With DFT-PBEsol, we obtain for YAl2BN4 (space group Cm) (at 6 GPa) a directionally averaged hole effective mass (harmonic mean) of 0.763 m_0.
With DFT-PBE, we obtain for Li2NbAsO6 (space group R3) (remark: doubtful) a directionally averaged hole effective mass (harmonic mean) of 4.000 m_0.